Simulation summary

compound	space group	case	functional	remark	result
Mn₃CuZn₄	Im3̄m, #229	(111) biaxial strain, ε = -1%	DFT-PBE	-	calculated band gap 0.00 eV
NbRuCoAl	P4mm	-2.4% biaxial strain in the (001) plane	SevenNet-0 (machine-learned potential)	doubtful: it relaxed to a cell whose proportions differ from the given one's by over 8%	energy relative to the unstrained cell 6.043 meV/atom; mean in-plane stress, positive in tension -2.887 GPa